| formula | space group | case | method | remark | ²⁹Si isotropic hyperfine coupling constant [MHz] | anisotropic part b of the silicon-29 hyperfine interaction (where A∥ = a + 2b) [MHz] |
|---|---|---|---|---|---|---|
| zinc-blende silicon carbide | - | defect pair of an aluminum-for-silicon substitution and an aluminum-for-silicon substitution, 3C polytype, charge -1, spin 1/2, about C2v symmetry, nucleus: Si with 4 C at 1.83 to 1.89 Å, 1.83 Å from the atom with the most spin, mean of 2 alike | DD-PBE0 on HSE06 geometries | the isotropic part lacks core polarization | 19.3 | -0.13 |
| alpha-quartz silica | - | defect pair of a sulfur-for-oxygen substitution and a phosphorus-for-silicon substitution, charge 0, spin 1/2, about C1 symmetry, nucleus: Si with 3 O at 1.61 to 1.62 Å and 1 S at 2.06 Å, 3.32 Å from the atom with the most spin | DD-PBE0 on HSE06 geometries | this charge is never the stable one; the isotropic part lacks core polarization | -9.24 | -1.69 |
| α-aluminum oxide | R-3c, #167 | defect pair of a silicon-for-aluminum substitution and a carbon-for-aluminum substitution, charge +1, spin 1/2, about C3 symmetry, nucleus: Si with 6 O at 1.77 to 1.87 Å, part of the defect, 3.58 Å from the atom with the most spin | r2SCAN on HSE06 geometries | the isotropic part lacks core polarization | -0.80 | -0.26 |
| c-silicon | - | defect pair of substitutional bismuth and substitutional gold, charge -1, spin 1/2, about C1 symmetry, nucleus: Si with 4 Si at 2.32 to 2.36 Å, 6.08 Å from the atom with the most spin | PBEsol on HSE06 geometries | the isotropic part lacks core polarization | -22.0 | -2.48 |